DFT results

Compound & Symmetry & Case & Method & Result \\
\hline
Ta3Mn3Sn2 & P-6m2, #187 & - & MACE-MPA-0 (machine-learned potential) & frequency of the lowest Γ-point optical mode (negative values denote imaginary frequencies) 26.96 1/cm \\
TiHf2NbO8 & Cmmm & +0.8% biaxial strain in the (001) plane & DFT-PBEsol & cell volume per atom 12 Å³ per atom \\